Cl replacing Al at the (101)[010] STGB in θ-CuAl2, solute coverage of one atom per 0.92 nm² by PBEsol (remark: not checked against measurements; a lower structure of the clean boundary exists; the solute relaxes over 1 Å off that site) -> segregation energy from a substitutional site in bulk CuAl2 (negative if bound) (most stable site) -1.05 eV